Simulation summary

1. Lu$_2$Be$_2$SiO$_7$ (space group P$\bar{4}$2$_1$m, #113): r²SCAN volume 10.2 Å³ per atom
2. SmNiBi$_2$ (space group P4/nmm, #129): r²SCAN (remark: 4f moments left out) total magnetic moment per atom 0.00 μ_B/atom
3. Pd$_{11}$Tl$_5$ (space group I4/mmm, #139): r²SCAN volume 17.1 Å³ per atom
4. SrPtSb-type BaPtAs, (11$\bar{2}$2) surface: r²SCAN vacuum work function 3.21 eV
5. ZrPS (space group Immm, #71): PBE total magnetic moment per atom 0.00 μ_B/atom
6. FeNiSi (space group Pnma, #62), no spin: r²SCAN volumetric mass density 7.51 g/cm3, cohesive energy E$_c$ 4.85 eV atom⁻¹, total DOS at the Fermi energy 0.815 per eV per atom
7. indium oxide bromide (space group P4/nmm, #129): r2SCAN+rVV10 formation energy from the elements -1.40 eV atom⁻¹
8. ErZrRu$_2$ (space group P4/mmm, #123), (0 0 1) surface: RPBE dissociative adsorption barrier of gas-phase N$_2$ (RPBE) 0.83 eV, dissociation barrier of adsorbed N$_2$ (RPBE) 1.38 eV, RPBE transition-state energy for N$_2$ dissociation 0.83 eV, RPBE molecular adsorption energy of N$_2$ -0.55 eV, dissociative chemisorption energy of N$_2$ with fragments on neighbouring sites at the RPBE level -0.48 eV
9. Ac$_3$SbSe$_3$ (space group Cc, #9): an optimally tuned hybrid with spin-orbit coupling theoretical energy band gap 1.55 eV
10. TlBiBrCl5 (space group C2/m): vdW-DF3-opt2 formation energy from the elements -0.87 eV atom⁻¹
11. NbIO$_6$ (space group P2$_1$/c, #14): r2SCAN+D4 volume 12.4 Å³ per atom
12. LaIr2Al2 (space group P4/nmm), (001) surface: PBE E$_{surf}$ 1.41 J/m2